zinc monoxide (ZnO) [No. 186], He_i at the I2 fault lying in the (0001) plane, defect charge of 0 by PBEsol on r2SCAN geometries (remark: not checked against measurements) -> defect–fault interaction energy at the energetically preferred fault site, negative if attractive 0.283 eV, ΔE_seg (most favorable site near the fault, negative = segregation favored) 0.000 eV
elementary step MoO₂Br₂* → MoOBr₂* + O* on Si-covered Mo(110) with 10.7 preadsorbed Si atoms per nm², simulation cell of 1.12 nm² in the surface plane by r2SCAN+rVV10//rev-vdW-DF2 (remark: the same calculation in rev-vdW-DF2 missed its lab check on clean surfaces' barriers; an adsorbed state may be short-lived; the barrier may be far too high, as the path may not begin at the reactant's lowest pose; only an estimate, as no saddle converged) -> energy barrier for the surface reaction from the adsorbed initial state 0.91 eV
individual ruthenium atom adsorbed on TiN(111) with a full fluorine adlayer continuing the nitrogen sublattice by r2SCAN+rVV10 (remark: this method missed its lab check on barriers; an idealized termination) -> lowest hopping diffusion barrier 1.102 eV
V_O + 2 H near the amorphous SiO₂/amorphous InGaZnO₄ interface, model 2, z = 1.2 Å into amorphous InGaZnO₄, with z = 0 at interface 1 by TASK (remark: one site in one model; one charge is only metastable; the glass itself may hold the carrier; the passivant doesn't stay bonded at the defect; the defect moves or rebonds away from this site; includes a wider rearrangement of the stack; an unsure charge correction; the same calculation in HSE06 missed its lab check) -> +4/+2 CTL referenced to the VBM of amorphous InGaZnO₄ 2.54 eV
the gas-phase ion-pair formation e⁻ + ClO2 → ClO⁺ + O⁻ + e⁻ by r2SCAN-D4//ωB97X-D3(BJ) (remark: not checked against measurements) -> reaction threshold energy from thermochemistry at 0 K 12.01 eV
an N vacancy near the interface of Al2O3 on GaN(0001), 4.1 Å into the GaN from interface 1, the Ga face, (0001), of GaN against Al2O3, total charge +2, reaction: H in the N vacancy → the vacancy + H on a nearby anion by HISS (remark: one path at one site in one model; not checked against measurements) -> ETS − EIS 2.60 eV
m-ZrO₂ (space group P21/c) with substitutional La at 3.12% of cation sites and F at 1.56% of anion sites, unstressed, disorder represented by a single Zr₃₁LaO₆₃F quasirandom cell by DFT-LDA (remark: not checked against measurements) -> energy relative to the polar o-phase (Pca2_1) -30.8 meV per formula unit
a free-standing (111) film of 5 cation layers cut from monoclinic (P21/c) HfO2, with 5 H2O taken up on each face per 49 Å² cell by LDA on r2SCAN+rVV10 geometries (remark: not checked against measurements; some molecules are loosely bound and turn easily; sensitive to the arrangement of H) -> abs(E_vac(top face) − E_vac(bottom face)) 0.01 eV
Ru thermal ALD on Ru(0001) with Ru(acac)2(CO)₂ as precursor and CH₃OH as co-reactant, doses: 10 Pa for 2 s then 100 Pa for 10 s, with 5 s purges, acac: acetylacetonate by a mean-field microkinetic model on RPBE//rev-vdW-DF2 (worse than guessing on published processes) (remark: this model missed its lab check; the model has no sink for the precursor's carbon, so any that stays limits growth; no growth of Ru; that may be false, as this functional puts deposition too far uphill) -> net growth per cycle of ruthenium at a deposition temperature of 100 °C 0.00 atoms/nm², net growth per cycle of ruthenium at a deposition temperature of 200 °C 0.00 atoms/nm², net growth per cycle of ruthenium at a deposition temperature of 300 °C 0.00 atoms/nm², net growth per cycle of ruthenium at a deposition temperature of 400 °C 0.00 atoms/nm²
diamond cubic elemental silicon [No. 227], interstitial hydrogen atom paired with an interstitial oxygen atom, charge +1, Cs symmetry, local vibrational mode: the highest of 4, an asymmetric Si-H-Si stretch by PBEsol at r2SCAN's lattice (remark: rough, as the stretch pulls hard on its neighbours) -> harmonic mode frequency ω (64-site supercell, Brillouin zone sampled at one point) 1785 1/cm
ligand-exchange equilibrium [Ga(H₂O)₆]³⁺ + C₆H₄NO₂⁻ ⇄ [Ga(C₆H₄NO₂)(H₂O)₄]²⁺ + 2 H₂O in aqueous medium, ligand, in any protonation state: picolinate by ωB97M-V/SMD//B3LYP-D4 with 12 explicit outer waters plus a DLPNO-CCSD(T) correction found without them (remark: the same calculation in ωB97M-V/SMD missed its lab check; the method's mean absolute error on like measurements is 2.3 log units) -> log K for binding at 25 °C 8.5
zinc telluride (ZnTe) [No. 216], germanium-for-zinc substitution by DD-RSH-CAM (remark: spin-orbit coupling matters here, and is left out) -> transition level ε(2+/+) measured from the VBM 0.75 eV, transition level ε(2+/+) measured down from the CBM 2.05 eV, transition level ε(+/0) measured from the VBM 1.08 eV, donor ionization energy (+/0) 1.73 eV
the reaction SiH2N(C(CH3)(NCH3))(CH3)* → Me-amd* + SiH2* on Si-terminated CoSi2(111), Me-amd: N,N'-dimethylacetamidinate by r2SCAN+rVV10//rev-vdW-DF2 (remark: the same calculation in rev-vdW-DF2 missed its lab check) -> energy barrier for the surface reaction from the adsorbed initial state 0.67 eV
tetragonal (P42/nmc) Hf0.5Zr0.5O2 with Al on 12.5% of the cation sites, Ti on 6.25% of the cation sites and compensating vacancies on 3.12% of the O sites, stress-free, one quasi-random Hf13Zr13Al4Ti2O62 cell by HSE06 on r2SCAN+rVV10 geometries (remark: the same calculation in r2SCAN+rVV10 missed its lab check; a more distorted form of the stress-free polar phase is lower) -> energy relative to the polar o-phase (Pca2_1) -44.0 meV per formula unit
vapor-phase ligand metathesis of WBr₅ with BH₃ giving WHBr₄ and BH₂Br by CCSD(T)//ωB97X-D3(BJ) (remark: not checked against measurements; strong spin-orbit coupling is left out) -> ΔHr(T = 298 K) -10.2 kJ mol⁻¹
isolated neutral Y–Te atom pair, lowest-energy spin-unrestricted solution found by scalar-relativistic r2SCAN -> expectation value of the total spin-squared operator S² at r = 0.35 Å 3.76, expectation value of the total spin-squared operator S² at r = 0.4 Å 0.75, expectation value of the total spin-squared operator S² at r = 0.45 Å 0.76, expectation value of the total spin-squared operator S² at r = 0.5 Å 8.76, expectation value of the total spin-squared operator S² at r = 0.6 Å 0.75, expectation value of the total spin-squared operator S² at r = 0.7 Å 0.75